Crystal; Space group; Case; Theory; Result
triclinic ZnAlGaSe3Te; P1, No. 1; -; PBEsol; cell volume per atom 25 Å³ per atom
tetragonal VAu4; I4/mmm, No. 139; +1.5% biaxial strain parallel to (001); PBEsol; cell volume per atom 16 Å³ per atom
cubic PdGe; P2_13, No. 198; at 15 gigapascals; optB88-vdW; minimum optical phonon frequency ω_min at the Γ point (imaginary modes negative) 70.26 cm⁻¹
monoclinic KNaIn2I2Br2; P2/m, No. 10; -; PBEsol; K0 17 GPa